compound  system  method  remark  result
a-SiC:H with 42 at.% H (modeled as Si40C44H60)  reaction Si-CH3 + HCl → Si-Cl + CH4 of one molecule with one Si-CH3 bond, at one 1.88 Å bond picked for a low transition state and as typical, with the attacked Si bonded to 4 C, and the leaving C to 3 H and 1 Si at angles of 106°, 108° and 120° to the bond  r²SCAN on r²SCAN+rVV10 geometries  the same calculation in r2SCAN+rVV10 missed its lab check on reaction energies; the glass is a bond-switching model  ΔE_rxn (vs. free molecule + empty glass, by-product removed to the gas phase, negative = favourable) -1.30 eV
Hf0.5Zr0.5O2:Ba (6.25 cat%) in the monoclinic P21/c phase with compensating V_O on 3.12% of sites  σ = 0, single SQS configuration, Hf15Zr15Ba2O62  HSE06  not checked against measurements  calculated band gap (counting any defect levels) 5.43 eV
the reaction Ir(cod)(Cp)* + H* → Ir(cod)* + CpH* on Ir(111)  cod: 1,5-cyclooctadiene  harmonic transition-state theory on r²SCAN+rVV10//rev-vdW-DF2  the same calculation in rev-vdW-DF2 missed its lab check on barriers; the path may rise further; only an estimate, as no saddle converged  lg(kf/s⁻¹) at 200 °C, site-normalised, unit coverages -2.0; lg(kf/s⁻¹) at 300 °C, site-normalised, unit coverages 0.6; lg(kf/s⁻¹) at 400 °C, site-normalised, unit coverages 2.4; log10 kb (s⁻¹ per site, unit coverages) at 300 °C -21.1
CH3CHCH2 adsorbate on NbSi2(10-12), Si-terminated  -  r²SCAN+rVV10//rev-vdW-DF2  the same calculation in rev-vdW-DF2 missed its lab check on binding energies  free energy of adsorption with harmonic vibrational contributions at 200 °C and 10 Pa 0.08 eV; free energy of adsorption with harmonic vibrational contributions at 300 °C and 10 Pa 0.35 eV; free energy of adsorption with harmonic vibrational contributions at 400 °C and 10 Pa 0.63 eV
Ta-for-Ru substitution in amorphous Ru50Ta50  average over sites  r2SCAN  not checked against measurements; a learned potential made the glass; only 2 sites gave a value  E_sub with μ_Ta and μ_Ru set to the bulk elements 0.47 eV
gas-phase reaction RuO4 + Si(OOH)(OSiH3)3 → RuO3(OOSi(OSiH3)3)(OH)  second reactant: a molecular model of a hydroperoxide; surface modeled: silica  transition-state theory with Eckart tunneling on PW6B95-D3(BJ)//ωB97X-D3(BJ)  not checked against measurements  common logarithm of the high-pressure limiting rate coefficient in cm³ molecule⁻¹ s⁻¹ at 100 °C -28.3; common logarithm of the high-pressure limiting rate coefficient in cm³ molecule⁻¹ s⁻¹ at 200 °C -25.6; common logarithm of the high-pressure limiting rate coefficient in cm³ molecule⁻¹ s⁻¹ at 300 °C -23.9; common logarithm of the high-pressure limiting rate coefficient in cm³ molecule⁻¹ s⁻¹ at 400 °C -22.6
reaction [Au(H2O)4]³⁺ + C2H4NO2⁻ ⇌ [Au(C2H5NO2)(OH)(H2O)2]²⁺ + H2O in aqueous solution  ligand, in any protonation state: glycinate  ωB97M-V/SMD//B3LYP-D4 with no outer waters  this method missed its lab check; the method's mean absolute error on like measurements is 8.1 log units  log₁₀ K_bind (25 °C) 42.6; standard free energy of reaction (ΔG°_r, 25 °C) -243.0 kJ mol⁻¹
(2×1) Si(100) with F on every dimer atom, one each  etch step (*Si)SiF3 → *SiF + SiF2(g) (SiF2 leaving; once the site has reacted with 2 F2), 1.18 nm² surface cell  transition-state theory on ωB97M-V//r²SCAN+rVV10  r2SCAN+rVV10 missed its lab check on barriers; the products lie above the transition state  log10 of the barrier-crossing rate constant in s⁻¹ at 25 °C -22.4; log10 of the barrier-crossing rate constant in s⁻¹ at 250 °C -7.2; log10 of the barrier-crossing rate constant in s⁻¹ at 600 °C 0.9